{"formula": "zirconium (Zr)", "sg": "P63/mmc", "case": "vacancy-mediated Sb diffusion, substitutional on the Zr site, paired with V_Zr", "xc": "DFT-r2SCAN", "Sb magnetic moment in the lowest-energy configuration [μB]": 0, "defect-induced volume change upon relaxation, lowest-energy state [Å3]": -15.0, "minimum Sb-Zr distance in the ground state [angstrom]": 3.10}
{"formula": "Ti2CN", "sg": "I41/amd", "case": "vacancy-mediated Ir diffusion, ordered compound, not a random alloy, X_Ti–V_Ti pair (X = migrating atom)", "xc": "DFT-r2SCAN", "remark": "not checked against measurements", "vacancy–solute binding energy, positive for attraction [eV]": 0.37}
{"formula": "amorphous In-Zn oxide (In:Zn = 1:5)", "case": "O atom (bonded to 2 In and 1 Zn at 1.94 to 2.25 Å), defect-free, quenched sample 6", "xc": "DFT-r2SCAN", "remark": "such values missed their lab check; a learned potential made the glass", "¹⁷O quadrupole coupling constant (C_Q) [MHz]": -2.56, "asymmetry ηQ of the quadrupole coupling tensor": 0.89}
{"formula": "bare α-Al2O3 (1-102) substrate", "case": "Cl atom (bonded to Al of the surface) of reacted SiMe3Cl (split into C3H9Si (on O) and Cl (on Al)), surface coverage 0.82 nm⁻²", "xc": "r2SCAN ΔSCF on r2SCAN+rVV10 geometries", "remark": "not checked against measurements; other products may be lower", "ΔBE(Cl 2p3/2) relative to gas-phase (CH3)3SiCl (Cl bonded to Si) [eV]": -2.30, "initial-state part of the Cl 2p3/2 shift (relative to Cl bonded to Si in gaseous SiMe3Cl) [eV]": -1.31, "final-state (screening) part of the Cl 2p3/2 shift (relative to Cl bonded to Si in gaseous SiMe3Cl) [eV]": -0.99}
{"formula": "alpha-quartz SiO2", "sg": "P3221", "case": "C on Si's site next to interstitial Na, in its lowest form at each charge", "xc": "DFT-r2SCAN", "remark": "the pair may not be bound; one charge would lose its carrier to a band; not checked against measurements", "charge-state transition level (+/2+) referenced to the VBM [eV]": -0.60, "dε(+2/+1)/dP, referenced to the VBM [meV/GPa]": -102, "pressure coefficient of EC − ε(+2/+1) [meV/GPa]": 195}
{"formula": "pristine In0.5Ga0.5As(110)", "case": "etch step CH3Cl(g) → CH3 (on 1 As) + Cl (on 1 In) (CH3Cl breaking its C-Cl bond), in-plane cell area of 1.46 nm²", "xc": "r2SCAN+rVV10", "remark": "the alloy is an ordered stand-in", "scissile Cl–C bond length in the transition structure [angstrom]": 2.23, "lower bound on the magnitude of the TS imaginary frequency [cm⁻¹]": 415}
{"formula": "short-circuit capacitor model of (001) HfO2 in the monoclinic P21/c structure, contacted on both sides by TaN(111) with Ta termination", "case": "8 cation planes thick, clamped to the polar phase's lattice, twofold axis a along the polar phase's long axis, rock-salt TaN strained to fit the film, abrupt single-domain model", "xc": "RPBE on r2SCAN+rVV10 geometries", "remark": "not checked against measurements", "magnitude of the normal component of the electric field within the film [MV/cm]": 0.0}
{"formula": "Si (Fd-3m) substitutionally doped with 1.5×10²¹ cm⁻³ Be (3.12 at.%)", "case": "neutral dopants in a periodic supercell, undoped r2SCAN lattice parameters, without SOC", "xc": "DFT-r2SCAN", "remark": "not checked against measurements", "EV − EF (undoped host with the same number of holes in jellium) [eV]": 0.597}
{"formula": "In-Ga-Zn oxide (amorphous, 3:2:1 metal atomic ratio)", "case": "O atom (neighbours Ga at 1.84 Å (which has 4 O), Zn at 1.91 Å (4 O), Zn at 1.92 Å (5 O)), undefected host, quenched structure no. 4, broadening width 1 eV, energies corrected to reproduce the experimental peak in ZnO", "xc": "LAK with a full core hole on r2SCAN geometries", "remark": "such values missed their lab check; a learned potential made the glass", "O K-edge XANES onset energy at σ = 0.25 Mb [eV]": 532.07, "centroid energy of the O K-edge absorption spectrum between 528 and 548 eV [eV]": 538.55, "oxygen K-edge absorption peak energy (1st of 3 peaks) [eV]": 534.7, "E_peak (O K-edge XAS, 2nd of 3 peaks) [eV]": 537.7, "O K-edge XAS peak energy E_peak (3rd of 3) [eV]": 542.6}
{"formula": "near-interface V_O, amorphous Al2O3 on 1L MoS2", "case": "5.2 Å deep in amorphous Al2O3 from interface 1, site coordinated to 3 Al, EF = 0 measured from the VBM of 1L MoS2, molecular O2 reference", "xc": "r2SCAN+rVV10", "remark": "one site in one model; not converged with the cell's size; a lower structure may be missing; not checked against measurements", "E_form(q = +2) [eV]": 0.70}
{"formula": "amorphous In-Ga-Zn oxide (In:Ga:Zn = 4:1:1)", "case": "In atom (neighbours O at 2.14, 2.14, 2.15, 2.19 and 2.22 Å; H at 2.06 Å; nearest metal In at 3.19 Å; 2.06 Å from the defect) at an O vacancy holding one H (charge +1; as H on metal; the missing O was bonded to 3 In; nearest metals In at 2.1 Å, In at 2.2 Å, In at 2.2 Å, In at 3.0 Å and In at 3.5 Å)", "xc": "LAK ΔSCF on r2SCAN geometries", "remark": "not checked against measurements; a learned potential made the glass; without the cell's charged background, about 0.2 eV higher per unit of positive charge", "indium 3d core-level binding energy minus its mean value in the film without defects [eV]": 0.29}
{"formula": "rock-salt lead monosulfide", "case": "O interstitial defect (O(i)), μi = μi(pure element) for every species", "xc": "r2SCAN+rVV10 with HSE06 band edges", "remark": "a lower state may be missing; not checked against measurements", "E_form (EF at midgap) [eV]": -0.71, "energetically most favorable charge state, Fermi level halfway between VBM and CBM [e]": -2}